Simulation summary

Crystal	Case	Method	Remark	Distance between cation planes 7 and 8, counting from the side with the higher vacuum potential [Å]
a free-standing (112) film of 8 cation layers cut from tetragonal (P42/nmc) Hf0.5Zr0.5O2	indexed on a 3.6 × 3.6 × 5.2 Å cell, Hf and Zr in alternate planes, with 1 × (O replaced by 2 Cl) on each face per 37 Å² cell	r2SCAN+rVV10	not checked against measurements; it may have no barrier to the lower form; only metastable	1.627